Simulation summary

atomic H adsorbed on amorphous SiO2 with 2.1 OSiMe3 and 2.1 OH per nm², coverage 0.69 per nm²
functional: HSE06-D3//r²SCAN+rVV10
remark: not checked against measurements; one small patch, and a learned potential made the glass; the surface is metastable, as it has a lower form; at best metastable, as a reacted form is lower in r2SCAN+rVV10
adsorption energy E_ads (negative = exothermic): -0.04 eV
ΔE_ads relative to ½ H2(g): 2.22 eV